Calculated properties

Crystal, Symmetry, System, Functional, Remark, Result
ordered W1.5Mo0.5Cr, "P4/mmm, tetragonal", "(1 0 1)-oriented surface, 11.6 Å slab", HSE06, doubtful: it includes the strain energy of another functional's geometry, surface energy per unit area 4.0 J m-2
La5Si2Sb, "Fmmm, orthorhombic", "neutral La-site vacancy (site 1 of 3), supercell size: 32 atoms", r2SCAN, "doubtful: the cells may differ in a second way, such as a distortion that only some of them made, so their differences needn't come from the stated change", electronic DOS in a window of about ±0.4 eV centered on the Fermi energy 1.084 states/eV per atom
bromine monochloride, "Cmcm, orthorhombic", "neutral antisite Cl on the Br sublattice, supercell size: 32 atoms", r2SCANh, -, calculated largest spacing between adjacent energy levels near the Fermi level 2.705 eV; calculated energy gap between occupied and unoccupied states 2.705 eV
Mn2IrSi, "F-43m, cubic", "(1 1 0)-oriented surface, 4.1 Å slab", LDA, -, net spin moment 1.9 Bohr magnetons per atom
HgZn2O3, "Fdd2, orthorhombic", "In dopant on a Zn site (site 1 of 3), 1 out of 8", AM05, doubtful: it includes the strain energy of another functional's geometry, ΔE_sub -0.3 eV
Ti3Sn2N5, "C2/m, monoclinic", "(1 0 0)-oriented surface, 20.0 Å slab", PBEsol, -, electronic DOS in a window of about ±0.2 eV centered on the Fermi energy 0.256 states/eV per atom
FrMnCl3, "P63/mmc, hexagonal", "Bi dopant on a Mn site, 1 out of 6", rSCAN, doubtful: it includes the strain energy of another functional's geometry, ΔE_sub 3.5 eV
L21 MnCo2Ge, -, "As dopant on a Co site, As doping level: 25%", vdW-DF, -, electronic DOS in a window of about ±0.4 eV centered on the Fermi energy 0.888 states/eV per atom; spin polarisation near the Fermi level -38.85 %; net μ_spin per cell 8.72 Bohr magnetons; max. atomic spin moment ms 3.251 Bohr magnetons
SrPtPdO6, P312, -, PBEsol, -, V/N 14 A^3/atom
orthorhombic perovskite NaCoF3, -, "(0 0 1)-oriented surface, 10.7 Å slab", MACE-MPA-0 (machine-learned potential), not the ground state, surface energy per unit area 0.6 J m-2
Fr2MnCl4, "I4/mmm, tetragonal", -, PBEsol, -, a-axis lattice constant 5.098 Å; c lattice constant 16.94 Å
Ba2HgAsBi, "Cmc21, orthorhombic", "(1 0 0)-oriented surface, 7.2 Å slab", r2SCAN, -, E_vac − E_VBM 3.6 eV
rock-salt lanthanum antimonide, -, "neutral La-site vacancy, supercell size: 32 atoms", r2SCAN, -, average outward displacement of the defect's nearest neighbors 0.046 Å; maximum host-atom displacement Δr_max 0.046 Å
Mg6Rh2Pd, "P-3m1, trigonal", "Ag dopant on a Mg site (next to 3 Mg, 1 Pd and 3 Rh), 1 out of 24", PBEsol, -, ΔE_sub 0.4 eV
YRhGe, Pnma, "(110) surface, 5.4 Å film", PBEsol, -, electronic DOS in a window of about ±0.2 eV centered on the Fermi energy 0.623 states/eV per atom
CuSnBiTe3, "P21/m, monoclinic", -, vdW-DF2, -, electronic DOS in a window of about ±0.4 eV centered on the Fermi energy 0.252 states/eV per atom